Calculated properties

[HSE06] tetragonal Ni5MnP (P4/mmm), platinum-for-nickel substitution (PtNi) (11-fold site), 1 in 20 (remark: doubtful): substitution energy = -0.5 eV
[MS0] Sc2TiB6 (P-31m), Lu substituting for Sc, 1 in 12 (remark: doubtful: it includes the strain energy of another functional's geometry): substitution energy = 0.6 eV
[r2SCAN] tetragonal La4GeAs2 (I-42d), silicon-for-germanium substitution (SiGe), 1 in 4: substitution energy = 0.4 eV
[HSE06] PtPd3Te8 (C2/m), Br substituting for Te (site 2 of 3), 1 in 24: substitution energy = 0.3 eV
[HSE06] tetragonal Ga2YSb (P4/mmm), bismuth-for-antimony substitution (BiSb), 1 in 8: substitution energy = 0.4 eV
[SevenNet-l3i5 (machine-learned potential)] hexagonal TiZr2C (P-6m2), nitrogen-for-carbon substitution (NC), 1 in 8: substitution energy = -1.9 eV
[HSE06] La2Ni4GeP3 (Cmm2), As substituting for P (site 3 of 3), 1 in 9: substitution energy = 0.2 eV
[r2SCAN+SOC] rhombohedral Mo7Ta (R-3m), vanadium-for-molybdenum substitution (site 2 of 4), 1 in 28: substitution energy = -0.3 eV